| compound | space group | system | method | remark | distance between the Ca-F neighbours that the load stretches most (at 21% shear strain) [Å] | distance between the Ca-F neighbours that the load stretches most (at 24.5% shear strain) [Å] | distance between the Ca-F neighbours that the load stretches most (at 26.1% shear strain) [Å] | distance between the Ca-F neighbours that the load stretches most (at 28% shear strain) [Å] | distance between the Ca-F neighbours that the load stretches most (at 31.5% shear strain) [Å] |
|---|---|---|---|---|---|---|---|---|---|
| CaF$_2$ | #225 | fluorite-type structure, in shear on (001) along [110], other stresses relaxed | r²SCAN | past the first instability in r2SCAN | 2.597 | 2.660 | 2.694 | 2.734 | 2.820 |